Task: estimate the DFT-r2SCAN result for trigonal RbCoZnH<sub>6</sub> (P312).
Answer: electron band mass 1.60 m_e

Task: estimate the r²SCAN+U result for majindeite (Mg<sub>2</sub>Mo<sub>3</sub>O<sub>8</sub>).
Answer: electron band mass 8.80 m_e

Q: What does DFT-r2SCAN give for BaLaAlO4 (P21/m)?
A: The electron band mass is 1.30 m_e.

Q: What does DFT-r2SCAN give for rhombohedral SrSiF<sub>6</sub> (R-3m)?
A: The electron band mass is 0.52 m_e.